clean Si(001)-(2×1), reaction C2H2(g) → C2H2* (addition to dangling bonds; one C atom bonds to each site) at neighbouring atoms of two dimers in one row (bare Ge and bare Ge), 2.36 nm² surface cell / r2SCAN+rVV10 (remark: this method missed its lab check on barriers; a state with two lone dangling bonds may have a lower, spin-polarized form) / activation energy from the adsorbed state: 0.22 eV / E_TS relative to separated reactants: -0.35 eV / reverse reaction barrier: 1.69 eV
methyl-functionalized amorphous SiO₂ (model of SiOCH) with 2.8 Si-CH₃/nm² and 1.4 OH/nm², reaction OH* + iPrOH → OiPr* + H2O (iPrOH = isopropanol), 1.45 nm² supercell / ωB97M-V//r2SCAN+rVV10 (remark: r2SCAN+rVV10 missed its lab check on barriers; one patch of a glass that a learned potential made; the slab may have a lower form) / activation barrier from the adsorbed state: 1.40 eV / E_TS relative to the separated reactants: 0.55 eV
clean Si(001)-(2×1) terraces separated by rebonded SB steps, reaction SiH3Cl(g) → SiH2Cl* + H* (dissociative adsorption) at the two atoms of the upper terrace's last dimer (bare Si and bare Si), 4.73 nm² surface cell / r2SCAN+rVV10 (remark: this method missed its lab check on barriers; the steps were kept buckled, though a level form with spins is lower in some methods) / activation energy from the adsorbed state: 0.08 eV / E_TS relative to separated reactants: -0.28 eV / reverse reaction barrier: 1.90 eV / overall barrier height, largest energy difference between any state and a later, higher one: 0.08 eV
bare W(110) slab, reaction BuNH2 → C4H10N* + H* (by N-H scission; BuNH2 = butylamine), 1.13 nm² supercell / optB88-vdW//r2SCAN+rVV10 (remark: r2SCAN+rVV10 missed its lab check on barriers) / activation barrier from the adsorbed state: 0.95 eV / E_TS relative to the separated reactants: -0.69 eV
amorphous Si3N4 with 4.3 NH2 and 4.3 NH per nm², reaction N-H* + Ru(acac)3 → N-Ru(acac)2* + Hacac (Ru(acac)3 = tris(acetylacetonato)ruthenium) at a full inhibitor layer of acetic acid (bound by AcOH + NH2* → C2H3O2* + NH3; 4.3 per nm²), 1.16 nm² cell / HSE06-D3(BJ)//r2SCAN+rVV10 (remark: not checked against measurements; crowded by its periodic images; from a constrained structure, not a true saddle; its edge-sharing tetrahedra may be unusually reactive; one patch of a glass that a learned potential made; the slab has a lower form) / activation barrier from the adsorbed state: 4.28 eV
pristine TiO₂-terminated (001) facet of SrTiO₃ in its tetragonal phase, etch step CH3F(g) → CH3 (on 1 O) + F (on 1 Ti) (CH3F breaking its C-F bond), 1.21 nm² surface cell / RPBE//r2SCAN+rVV10 (remark: not checked against measurements) / activation energy from the adsorbed state: 1.79 eV / transition state energy with respect to the separated reactants: 1.72 eV / E_a,rev: 2.69 eV
hydroxylated monoclinic HfO2(001), with 7.6 bridging OH per nm², reaction O-Hf(NEtMe)3* + H2O → O-Hf(NEtMe)2(OH)* + HNEtMe (co-reactant's ligand exchange; following O-H* + Hf(NEtMe)4 → O-Hf(NEtMe)3* + HNEtMe; the grafted Hf is bonded to two O and one OH of the surface), 1.06 nm² cell / HSE06-D3(BJ)//r2SCAN+rVV10 (remark: r2SCAN+rVV10 missed its lab check on barriers; a higher saddle may lie on the way; the barrier may be largely the molecule's release from another site) / activation energy from the adsorbed state: 0.91 eV / E_TS relative to separated reactants: 0.02 eV / backward barrier from the adsorbed products: 1.06 eV
otherwise hydrogen-covered germanium (110) surface, reaction SiH3CH3(g) → SiH2CH3* + H* (dissociative adsorption) at two bonded surface atoms (bare Ge and bare Ge), 1.36 nm² surface cell / RPBE//r2SCAN+rVV10 (remark: r2SCAN+rVV10 missed its lab check on barriers) / activation energy from the adsorbed state: 0.85 eV / E_TS relative to separated reactants: 1.03 eV / reverse reaction barrier: 1.76 eV / overall barrier height, largest energy difference between any state and a later, higher one: 1.03 eV